DFT (r2SCAN) run on V4MnIr (space group P3m1) finished: E_form = -0.3 eV atom⁻¹
r2SCAN+U run on Zn3VO5 (space group Cmcm) finished: E_form = -1.7 eV atom⁻¹
DFT (r2SCAN) run on Gd2Mo3O12 (space group C2/c) finished: E_form = -2.7 eV atom⁻¹
r2SCAN+rVV10 run on CuGe2Sb2 (space group R-3m) finished: E_form = 0.0 eV atom⁻¹
r2SCAN+rVV10 run on Ag12GaI4 (space group C222), non-spin-polarized finished: E_form = 0.0 eV atom⁻¹
DFT (r2SCAN) run on cadmium orthoborate (space group R-3c) finished: E_form = -1.9 eV atom⁻¹
r2SCAN+rVV10 run on GaTiSbO6 (space group P321) finished: E_form = -2.3 eV atom⁻¹
r2SCAN+rVV10 run on MoH2F8 (space group Cmc21) finished: E_form = -2.3 eV atom⁻¹